Calculations on a neutral Nb-on-Ta antisite (next to 8 Nb) in Ta3Nb2 in I4/mmm (25-atom cell) with GAM yield a mean density of states in a window of roughly ±0.4 eV centred on EF of 1.373 states/eV per atom.

With HSE06, we obtain for the point defect Pb(Ga) in chromium gallium carbide MAX phase (12.5% Pb doping) (remark: doubtful: the cell isn't fully relaxed) a mean density of states in a window of roughly ±0.4 eV centred on EF of 0.317 states/eV per atom, a spin polarization around the Fermi energy of 2.19 %, a net spin magnetic moment per cell of 42.7 μB and a largest local magnetic moment (spin contribution) of 2.828 μB.